DFT results

formula; space group; method; computed band-gap energy [eV]
CrNaP2S6; Fdd2, no. 43; r2SCAN; 2.1